Computed values

DFT-HSE06 predicts that a neutral vacancy on the yttrium sublattice in YCoBN in P4/nmm, no. 129 (32-atom cell, from the pure elements) (remark: doubtful: it includes the strain energy of another functional's geometry) has a formation energy E_f of 6.13 eV. WC gives a neutral Mo vacancy in a sheet of HfMo2O8 (33-atom cell, from the pure elements) (remark: doubtful: it includes the strain energy of another functional's geometry) a formation energy E_f of 11.85 eV.